* WMoS₂Se₂, ultrathin sheet, biaxial in-plane strain ε = +0.75%: PBE electron affinity 4.09 eV